First-principles data

When tetragonal CSe2 in P42/mnm (at 2 GPa, initial structure P41212) is calculated with PET-MAD-S 1.6+D3(BJ) (machine-learned potential), the enthalpy with the P42/mnm phase taken as zero is -21.81 meV atom⁻¹.